First-principles data

Q: What does DFT (PBEsol) give for ordered Ag2FeSnSe3.5S0.5 (Pm, #6)?
A: The density of states within about 0.4 eV of the Fermi level is 0.379 states/eV per atom and the largest spin moment on one atom is 3.057 μB.

Task: estimate the optB88-vdW result for ordered Ge0.25Sn0.75S1.75Te0.25 (P3m1, #156).
Answer: density of states within about 0.4 eV of the Fermi level 0.182 states/eV per atom

Task: estimate the SOGGA result for ordered Sn0.375Si0.625C (P3m1, #156) (at 1 GPa).
Answer: density of states within about 0.4 eV of the Fermi level 0.185 states/eV per atom

Q: What does HSE06+D3(BJ) give for TaW3Se8 (Pmm2, #25)?
A: The density of states within about 0.4 eV of the Fermi level is 0.188 states/eV per atom.

Q: What does DFT-LDA give for Cd2SnSTeSe (Cmcm) (on the lattice of Pb2SnSTeSe)?
A: The density of states within about 0.4 eV of the Fermi level is 0.285 states/eV per atom.

Q: What does WC give for ordered In2.5Ga0.5Te4 (I-4, #82)?
A: The density of states within about 0.4 eV of the Fermi level is 0.307 states/eV per atom.

Q: What does DFT (PBEsol) give for SrCu4Sn2 (I4/mcm)?
A: The density of states within about 0.4 eV of the Fermi level is 0.287 states/eV per atom.

Task: estimate the vdW-DF-cx result for Ni2Au3CuSn6 (P-31m, #162) (P-31m configuration, 67% heteroatomic pairs).
Answer: density of states within about 0.4 eV of the Fermi level 0.410 states/eV per atom

When MnPt (P4/mmm) is measured, the ordered moment is 4.3 μB (for Mn, neutron diffraction).
Q: What does MVS give for MnPt (platinum manganese) (Pmma, #51)?
A: The density of states within about 0.4 eV of the Fermi level is 0.353 states/eV per atom and the largest spin moment on one atom is 4.104 μB.

Q: What does DFT-LDA give for TaW3SSe7 (Cm, #8)?
A: The density of states within about 0.4 eV of the Fermi level is 0.274 states/eV per atom.

Q: What does r2SCAN meta-GGA give for AgSn2Sb (P2/m, #10) (P2/m configuration, 67% heteroatomic pairs) (remark: doubtful)?
A: The density of states within about 0.4 eV of the Fermi level is 0.516 states/eV per atom and the energy relative to the R-3m order is 67.78 meV/atom.

Q: What does DFT (PBEsol) give for Nb4CoPt3Al4 (Pm) (-0.8% uniaxial strain along [010])?
A: The density of states within about 0.4 eV of the Fermi level is 0.618 states/eV per atom, the energy relative to the unstrained cell is 0.217 meV/atom and the uniaxial stress, positive in tension is -0.655 GPa.

Task: estimate the optPBE-vdW result for La6CuAuAl6Si4 (P-62m, #189) ((0001)-plane biaxial strain: +1.5%).
Answer: density of states within about 0.4 eV of the Fermi level 0.482 states/eV per atom

Task: estimate the SOGGA result for Mn6S4SeTe (Cm) (+1.5% uniaxial strain along [001]) (remark: not the ground state).
Answer: density of states within about 0.4 eV of the Fermi level 0.425 states/eV per atom, spin polarisation near the Fermi level -62.13 % and largest spin moment on one atom 4.399 μB

Q: What does MS2 give for Sn3GeSi8 (Cm)?
A: The density of states within about 0.4 eV of the Fermi level is 0.089 states/eV per atom.

Task: estimate the rMS-RPBEl result for ordered Ba0.5Sr0.5RuO3 (P6_3/mmc, #194).
Answer: density of states within about 0.4 eV of the Fermi level 0.573 states/eV per atom

Q: What does DFT-LDA give for Zr2Si (Pnma) (+2.4% biaxial strain in the (001) plane, other dimensions held)?
A: The density of states within about 0.4 eV of the Fermi level is 1.007 states/eV per atom.

Q: What does vdW-DF-C09 give for NiAgB2Br8 (P-3m1, #164) (remark: doubtful: the average over energy may be far from the value at the Fermi level itself, and can even change the other way)?
A: The density of states within about 0.4 eV of the Fermi level is 0.288 states/eV per atom.

Task: estimate the DFT (PBEsol) result for ordered Ni4Zn2.5Hg0.5Ge (Cmmm, #65) ((001)-plane biaxial strain: +0.8%).
Answer: density of states within about 0.4 eV of the Fermi level 0.495 states/eV per atom, energy relative to the unstrained cell 0.204 meV/atom and mean in-plane stress, positive in tension 0.751 GPa

Task: estimate the DFT (PBEsol) result for HT-TiPtGe (Pnma, #62) ([001], [100] shear strain component = +1.5%) (remark: doubtful: the average over energy may be far from the value at the Fermi level itself, and can even change the other way).
Answer: density of states within about 0.4 eV of the Fermi level 0.464 states/eV per atom

Task: estimate the r²SCAN+SOC result for Ga4AlBN4Sb2 (Cm).
Answer: density of states within about 0.4 eV of the Fermi level 0.141 states/eV per atom

Task: estimate the AM05 result for HfNbF6 (P4/mmm) (P4/mmm order with 67% unlike pairs).
Answer: density of states within about 0.4 eV of the Fermi level 0.664 states/eV per atom and energy relative to the Fm-3m order -4.004 meV/atom

Task: estimate the WC result for Zr8C4O (P-4m2) (+1% biaxial strain in the (001) plane).
Answer: density of states within about 0.4 eV of the Fermi level 0.555 states/eV per atom

Q: What does r²SCAN+rVV10 give for CrPt3Se8 (C2/m, #12)?
A: The density of states within about 0.4 eV of the Fermi level is 0.223 states/eV per atom, the spin polarisation near the Fermi level is 9.33 % and the largest spin moment on one atom is 3.018 μB.

Q: What does MS-PBEl give for TaNbCN (C2, #5)?
A: The density of states within about 0.4 eV of the Fermi level is 0.298 states/eV per atom.

Q: What does r2SCAN meta-GGA give for NaCuCoTeSe (P3m1, #156)?
A: The density of states within about 0.4 eV of the Fermi level is 0.444 states/eV per atom, the spin polarisation near the Fermi level is -35.52 % and the largest spin moment on one atom is 2.232 μB.

Task: estimate the BLYP+SOC result for Ta2WFe (P4/mmm) (no spin).
Answer: density of states within about 0.4 eV of the Fermi level 0.781 states/eV per atom

Q: What does HSE06 hybrid DFT give for NbSn4S8Se2 (P3m1, #156)?
A: The density of states within about 0.4 eV of the Fermi level is 0.113 states/eV per atom.

Q: What does LAK give for NbB12 (Fm-3m)?
A: The density of states within about 0.4 eV of the Fermi level is 0.141 states/eV per atom.

Task: estimate the DFT-LDA result for InGa5AsBi5 (P3m1).
Answer: density of states within about 0.4 eV of the Fermi level 0.106 states/eV per atom

Q: What does r2SCAN meta-GGA give for NiPdAuZn3 (I4/mmm, #139) ((110)-plane biaxial strain: +1.5%)?
A: The density of states within about 0.4 eV of the Fermi level is 0.302 states/eV per atom, the energy relative to the unstrained cell is 3.396 meV/atom and the mean in-plane stress, positive in tension is 2.960 GPa.

Q: What does r²SCAN+D3(BJ) give for TaMo3Se6Te2 (Cm)?
A: The density of states within about 0.4 eV of the Fermi level is 0.367 states/eV per atom.